Compound & Case & Method & Remark & z(outermost N) − z(outermost cations) in the film (z pointing outward) [Å] \\
\hline
(0001)-oriented wurtzite AlN between shorted (111)-oriented platinum electrodes & 8 cation planes thick, fcc Pt strained to fit the film, single domain, with 1/3 F added for each outermost cation at its top interface, polarized toward the top interface, at the interface that the polarization points toward & r²SCAN+rVV10 & not checked against measurements; an electrode reconstructed; the film reconstructed here & 0.46 \\